Q: What does ωB97M-V//ωB97X-D3(BJ) give for the gas-phase dissociation PHBr⁻ → PH + Br⁻ (remark: not checked against measurements)?
A: The dissociation energy at 0 K is 1.09 eV.

Task: estimate the r2SCAN ΔSCF result for an O atom (neighbours In at 2.06 Å (which has 4 O), In at 2.20 Å (6 O), In at 2.20 Å (6 O), In at 2.42 Å (5 O); 2.83 Å from the defect) at an O vacancy (charge 0; the missing O was bonded to 2 In and 1 Ga; nearest metals Ga at 1.8 Å, In at 2.1 Å, In at 2.6 Å, In at 3.1 Å and In at 3.2 Å) in amorphous In-Ga-Zn oxide (In:Ga:Zn = 10:1:1) (remark: not checked against measurements; a learned potential made the glass; it may ionize in a larger cell).
Answer: O 1s core-level shift (CLS) from the mean O binding energy in the pristine film 0.46 eV

Task: estimate the ωB97M-V/C-PCM//B3LYP-D4 result for the cleavage of the Y–O bond by HF in water for the YF₂(H₂O)-OY(OH)₂(H₂O) cluster model of Y₂O₃ (3 added explicit waters, c(etchant) = 1 mol/L, via initial addition of the new group to the metal) (remark: this method missed its lab check; the change with temperature is unreliable; the metal has fewer neighbors than in many solids, so may react far more easily than its film; the metal may hold too few waters; ωB97M-V's barriers on metals are below measured ones; forms with a further bridge, which can be much lower, were left out).
Answer: log10 k (Eyring, per bond, k in s⁻¹, 80 °C, 1 M etchant) 0.9

Q: What does transition-state theory on HSE06-D3(BJ)//r2SCAN+rVV10 give for the reaction H(g) + Cl* → HCl(g) (abstraction by a radical) at a surface Si atom on Si₀.₇₅Ge₀.₂₅(001)-2×1 with Cl surface coverage, in-plane lattice constant fixed to that of Si (ε = −1.0%) (surface cell area 2.36 nm²) (remark: r2SCAN+rVV10 missed its lab check on barriers; one random arrangement of the alloy)?
A: The decadic logarithm of the rate per available site in 1/s, from the gas phase over the barrier, at 1 Torr and 400 °C is 3.4, the decadic logarithm of the rate per available site in 1/s, from the gas phase over the barrier, at 1 Torr and 600 °C is 4.0, the decadic logarithm of the rate per available site in 1/s, from the gas phase over the barrier, at 1 Torr and 800 °C is 4.4 and the decadic logarithm of the rate per available site in 1/s, from the gas phase over the barrier, at 1 Torr and 1000 °C is 4.7.